When a Ga atom (bonded to 4 O at 1.81 to 1.87 Å; 3.4 Å from the defect's centre; 0.2 Å into the amorphous In3GaZn2O8 from the interface) at an O vacancy with added NH (charge +3; spin moment 1 μB; 1.0 Å into the amorphous In3GaZn2O8 from the interface) in a stack of bilayer of a-Al2O3 on top of a-In3GaZn2O8 is calculated with hybrid DFT (HSE06) (remark: one small model of the interface; includes a wider rearrangement of the stack; atoms move off their sites), the IAO partial charge on Ga in the ground state is 1.13 e.

We ran hybrid DFT (HSE06) on a Ga atom (bonded to 3 O at 1.80 to 1.94 Å and 1 N at 1.85 Å; bonded to the added N; 0.7 Å into the amorphous InGaZnO4 from the interface) at an O vacancy with 2 N in place of 2 O beside it (charge +2; 0.8 Å into the amorphous InGaZnO4 from the interface) in a stack of bilayer of a-Al2O3 on top of a-InGaZnO4 (remark: one small model of the interface; includes a wider rearrangement of the stack) and found that its IAO partial charge on Ga in the ground state is 1.11 e.

When a Ga atom (bonded to 1 Ga at 2.37 Å and 3 As at 2.48 to 2.50 Å; bonded to the added Ga; 6.3 Å into the Al0.25Ga0.75As from the interface) at Ga on As's site (charge -2; 5.0 Å into the Al0.25Ga0.75As from the interface) in a stack of coherently strained Al0.25Ga0.75As on GaAs(001) is calculated with hybrid DFT (HSE06) (remark: one small model of the interface; the alloy is an ordered stand-in), the IAO partial charge on Ga in the ground state is 0.02 e.